G0W0 with spin-orbit coupling run on CsVOF4 in Pnma, orthorhombic finished: computed band gap E_g = 7.1 eV
HSE06 hybrid DFT run on PrMnO4 in I41/amd, tetragonal (remark: 4f levels left out) finished: computed band gap E_g = 3.2 eV
HSE06 hybrid DFT run on Ge5Si11 in P1 finished: computed band gap E_g = 1.1 eV
r2SCANh run on Bi23GaGe2O40 in P1 finished: computed band gap E_g = 3.7 eV